Computed values

Task: estimate the r2SCAN result for Cu8Zn2Ga (space group Immm).
Answer: 3d orbital population per Cu atom (occupied states) 9.8, Cu 3d-band center vs. EF (occupied states) -3.26 eV, 3d orbital population per Zn atom (occupied states) 10, Zn 3d-band center vs. EF (occupied states) -7.48 eV, 4s orbital population per Ga atom (occupied states) 1.4 and Ga 4s-band center vs. EF (occupied states) -7.23 eV

Q: What does r2SCAN give for Sc2NiPtBi2 (space group Pm)?
A: The 3d orbital population per Sc atom (occupied states) is 1.8, the Sc 3d-band center vs. VBM (occupied states) is -2.48 eV, the 3d orbital population per Ni atom (occupied states) is 9.0, the Ni 3d-band center vs. VBM (occupied states) is -2.23 eV, the 5d orbital population per Pt atom (occupied states) is 9.0 and the Pt 5d-band center vs. VBM (occupied states) is -4.07 eV.

Task: estimate the r2SCAN result for double perovskite Ca2InNbO6.
Answer: 2p orbital population per O atom (occupied states) 5.1 and O 2p-band center vs. VBM (occupied states) -1.59 eV

Task: estimate the r2SCAN+U result for Mn2OF2 (space group P1).
Answer: 3d orbital population per Mn atom (occupied states) 5.2, Mn 3d-band center vs. VBM (occupied states) -2.90 eV, 2p orbital population per O atom (occupied states) 5.3, O 2p-band center vs. VBM (occupied states) -3.46 eV, 2p orbital population per F atom (occupied states) 5.7 and F 2p-band center vs. VBM (occupied states) -6.06 eV

Task: estimate the r2SCAN+rVV10 result for C12H5Cl2F4Hg2NO2 (space group P21).
Answer: 2p orbital population per F atom (occupied states) 5.2 and F 2p-band center vs. VBM (occupied states) -5.85 eV

Task: estimate the r2SCAN result for Zr2Ni3Ga5 (space group Cmc21).
Answer: 4d orbital population per Zr atom (occupied states) 3.1, Zr 4d-band center vs. EF (occupied states) -2.44 eV, 3d orbital population per Ni atom (occupied states) 8.8, Ni 3d-band center vs. EF (occupied states) -2.19 eV, 4s orbital population per Ga atom (occupied states) 1.1 and Ga 4s-band center vs. EF (occupied states) -6.91 eV

Q: What does r2SCAN+U+rVV10 give for CuFeI2Br2 (space group P1)?
A: The 3d orbital population per Cu atom (occupied states) is 9.8, the Cu 3d-band center vs. VBM (occupied states) is -1.01 eV, the 3d orbital population per Fe atom (occupied states) is 6.1, the Fe 3d-band center vs. VBM (occupied states) is -5.94 eV, the 5p orbital population per I atom (occupied states) is 5.4 and the I 5p-band center vs. VBM (occupied states) is -2.26 eV.

Q: What does r2SCAN give for Y2MnRh3Ge4 (space group P-4m2)?
A: The 4s orbital population per Ge atom (occupied states) is 1.4, the Ge 4s-band center vs. EF (occupied states) is -9.29 eV, the 4p orbital population per Ge atom (occupied states) is 2.9 and the Ge 4p-band center vs. EF (occupied states) is -3.48 eV.

Task: estimate the r2SCAN result for La2C2Cl (space group C2/c).
Answer: 3p orbital population per Cl atom (occupied states) 5.4 and Cl 3p-band center vs. EF (occupied states) -6.27 eV

Q: What does r2SCAN give for UAl (space group Pmma)?
A: The 6d orbital population per U atom (occupied states) is 2.8, the U 6d-band center vs. EF (occupied states) is -3.02 eV, the 5f orbital population per U atom (occupied states) is 3.2, the U 5f-band center vs. EF (occupied states) is -1.11 eV, the 3p orbital population per Al atom (occupied states) is 1.8 and the Al 3p-band center vs. EF (occupied states) is -3.06 eV.

Q: What does r2SCAN give for GeRuSe (space group Pmn21)?
A: The 4p orbital population per Se atom (occupied states) is 4.1 and the Se 4p-band center vs. VBM (occupied states) is -3.92 eV.

Q: What does r2SCAN+rVV10 give for NH4AgWS4 (space group I-4)?
A: The 1s orbital population per H atom (occupied states) is 0.4, the H 1s-band center vs. VBM (occupied states) is -9.21 eV, the 3p orbital population per S atom (occupied states) is 4.6 and the S 3p-band center vs. VBM (occupied states) is -2.42 eV.

Task: estimate the r2SCAN+rVV10 result for C13H11CuN3O5S (space group P1).
Answer: 2p orbital population per N atom (occupied states) 3.0, N 2p-band center vs. VBM (occupied states) -5.84 eV, 1s orbital population per H atom (occupied states) 0.7, H 1s-band center vs. VBM (occupied states) -6.22 eV, 3p orbital population per S atom (occupied states) 2.7 and S 3p-band center vs. VBM (occupied states) -5.21 eV

Q: What does r2SCAN give for Ni2Pt6Ga (space group P42/mnm)?
A: The 4p orbital population per Ga atom (occupied states) is 2.3 and the Ga 4p-band center vs. EF (occupied states) is -4.93 eV.

Task: estimate the r2SCAN+rVV10 result for Ca2Y3Se6 (space group C2/m).
Answer: 4d orbital population per Y atom (occupied states) 1.9, 4p orbital population per Se atom (occupied states) 4.9 and Se 4p-band center vs. EF (occupied states) -4.25 eV

Q: What does r2SCAN give for BaEuAg2Se2F2 (space group P4mm)?
A: The 4f orbital population per Eu atom (occupied states) is 6.8, the Eu 4f-band center vs. EF (occupied states) is -0.12 eV, the 4p orbital population per Se atom (occupied states) is 4.9, the Se 4p-band center vs. EF (occupied states) is -3.99 eV, the 2p orbital population per F atom (occupied states) is 5.6 and the F 2p-band center vs. EF (occupied states) is -6.99 eV.

Q: What does r2SCAN+rVV10 give for Cs2AuBr4 (space group P4/mmm)?
A: The 5p orbital population per Cs atom (occupied states) is 6.0, the Cs 5p-band center vs. VBM (occupied states) is -7.78 eV, the 5d orbital population per Au atom (occupied states) is 9.5, the Au 5d-band center vs. VBM (occupied states) is -3.77 eV, the 4p orbital population per Br atom (occupied states) is 5.5 and the Br 4p-band center vs. VBM (occupied states) is -2.47 eV.

Q: What does r2SCAN+U give for BiZnCrO5 (space group P21/c)?
A: The 6s orbital population per Bi atom (occupied states) is 1.7, the Bi 6s-band center vs. VBM (occupied states) is -9.28 eV, the 6p orbital population per Bi atom (occupied states) is 1.3, the Bi 6p-band center vs. VBM (occupied states) is -4.63 eV, the 3d orbital population per Zn atom (occupied states) is 9.9 and the Zn 3d-band center vs. VBM (occupied states) is -5.58 eV.

Task: estimate the r2SCAN result for V4AuGa (space group Cmmm).
Answer: 3d orbital population per V atom (occupied states) 3.9, V 3d-band center vs. EF (occupied states) -1.49 eV, 5d orbital population per Au atom (occupied states) 9.5, Au 5d-band center vs. EF (occupied states) -5.60 eV, 4s orbital population per Ga atom (occupied states) 1.3 and Ga 4s-band center vs. EF (occupied states) -6.89 eV

Task: estimate the r2SCAN result for La12ScAl3 (space group P4/mmm).
Answer: 3p orbital population per Al atom (occupied states) 2.1 and Al 3p-band center vs. EF (occupied states) -1.20 eV

Q: What does r2SCAN give for YPt (space group Cmcm)?
A: The 4d orbital population per Y atom (occupied states) is 2.0, the Y 4d-band center vs. EF (occupied states) is -2.74 eV, the 5d orbital population per Pt atom (occupied states) is 9.0 and the Pt 5d-band center vs. EF (occupied states) is -3.41 eV.

Task: estimate the r2SCAN result for SnTa2O6 (space group C2/c).
Answer: 5s orbital population per Sn atom (occupied states) 1.7, Sn 5s-band center vs. VBM (occupied states) -3.66 eV, 5p orbital population per Sn atom (occupied states) 1.0, Sn 5p-band center vs. VBM (occupied states) -3.44 eV, 5d orbital population per Ta atom (occupied states) 2.3 and Ta 5d-band center vs. VBM (occupied states) -5.07 eV

Task: estimate the r2SCAN result for Pd10Au11Sn3 (space group P4mm).
Answer: 5p orbital population per Sn atom (occupied states) 2.4 and Sn 5p-band center vs. EF (occupied states) -4.29 eV

Task: estimate the r2SCAN result for ZnIn4Ga (space group I422).
Answer: 4s orbital population per Ga atom (occupied states) 1.3, Ga 4s-band center vs. EF (occupied states) -5.89 eV, 4p orbital population per Ga atom (occupied states) 2.3 and Ga 4p-band center vs. EF (occupied states) -3.93 eV

Task: estimate the r2SCAN+U result for La3Np2O10 (space group P-1).
Answer: 5f orbital population per Np atom (occupied states) 3.5, Np 5f-band center vs. VBM (occupied states) -1.77 eV, 2p orbital population per O atom (occupied states) 4.6 and O 2p-band center vs. VBM (occupied states) -2.57 eV

Q: What does r2SCAN give for PbBi6O12 (space group R-3)?
A: The 6s orbital population per Pb atom (occupied states) is 0.9, the Pb 6s-band center vs. EF (occupied states) is -7.38 eV, the 6p orbital population per Pb atom (occupied states) is 0.9, the Pb 6p-band center vs. EF (occupied states) is -4.02 eV, the 6s orbital population per Bi atom (occupied states) is 1.7 and the Bi 6s-band center vs. EF (occupied states) is -8.38 eV.

Q: What does r2SCAN give for La4IrAu2 (space group C2/m)?
A: The 5d orbital population per Au atom (occupied states) is 9.5 and the Au 5d-band center vs. EF (occupied states) is -5.05 eV.

Q: What does r2SCAN give for Mn2RuN (space group R3m)?
A: The 3d orbital population per Mn atom (occupied states) is 5.4, the Mn 3d-band center vs. EF (occupied states) is -2.99 eV, the 4d orbital population per Ru atom (occupied states) is 7.3, the Ru 4d-band center vs. EF (occupied states) is -2.52 eV, the 2p orbital population per N atom (occupied states) is 4.3 and the N 2p-band center vs. EF (occupied states) is -5.60 eV.

Task: estimate the r2SCAN result for Sr5Ga2Al3Sn (space group P-6m2).
Answer: 4s orbital population per Ga atom (occupied states) 1.4, Ga 4s-band center vs. EF (occupied states) -5.72 eV, 4p orbital population per Ga atom (occupied states) 2.9, Ga 4p-band center vs. EF (occupied states) -1.85 eV, 3p orbital population per Al atom (occupied states) 2.5 and Al 3p-band center vs. EF (occupied states) -2.78 eV

Q: What does r2SCAN+rVV10 give for BaBi5 (space group Cmmm)?
A: The 5p orbital population per Ba atom (occupied states) is 6.0, the Ba 5p-band center vs. EF (occupied states) is -13.78 eV, the 6s orbital population per Bi atom (occupied states) is 1.9, the Bi 6s-band center vs. EF (occupied states) is -10.72 eV, the 6p orbital population per Bi atom (occupied states) is 3.3 and the Bi 6p-band center vs. EF (occupied states) is -2.42 eV.

Task: estimate the r2SCAN result for Ca3Y2UN6 (space group C2/m).
Answer: 4d orbital population per Y atom (occupied states) 1.5, Y 4d-band center vs. VBM (occupied states) -1.66 eV, 6d orbital population per U atom (occupied states) 2.0, U 6d-band center vs. VBM (occupied states) -2.26 eV, 5f orbital population per U atom (occupied states) 2.6 and U 5f-band center vs. VBM (occupied states) -0.95 eV

Q: What does r2SCAN give for Ra2AcNbO6 (space group C2/m)?
A: The 2p orbital population per O atom (occupied states) is 5.0 and the O 2p-band center vs. VBM (occupied states) is -1.51 eV.